Simulation summary

r2SCAN+rVV10 predicts that a free-standing (111) slab of cubic (Fm-3m) ZrO2 with 5 cation layers (with 1 HF taken up on each face per 45 Å² cell) (remark: not checked against measurements; the film left that phase as it relaxed, and what it became depends on the search) has a mean d(cation–F) for 1-coordinate F at the surface of 1.93 angstrom, an average Bader charge q(F) at surface sites with 1 nearest-neighbour cation of -0.71 e, an average bond length d_avg of surface O coordinated to 3 metal atoms of 2.17 angstrom, a mean net Bader charge of surface O coordinated to 3 metal atoms of -1.33 e, an average bond length d_avg of surface O coordinated to 4 metal atoms of 2.23 angstrom and a mean net Bader charge of surface O coordinated to 4 metal atoms of -1.35 e.
r²SCAN predicts that an O atom (bonded to 1 In and 2 Zn; to 4 Zn without the defect; 1.76 Å from the defect) at an O vacancy (charge +2; the missing O was bonded to 2 In and 2 Zn; nearest metals In at 2.2 Å, Zn at 2.2 Å, In at 2.4 Å, Zn at 2.5 Å and Zn at 3.2 Å) in amorphous In-Zn oxide (In:Zn = 1:5) (remark: not checked against measurements; a learned potential made the glass; the structure isn't a minimum in HSE06; without the cell's charged background, about 0.2 eV higher per unit of positive charge; with the core hole its sign may differ) has an initial-state contribution to the O 1s binding energy shift from the average over O atoms in the defect-free film of -0.25 eV and an initial-state O 1s core-level binding energy shift relative to the same atom in the defect-free structure of 0.34 eV.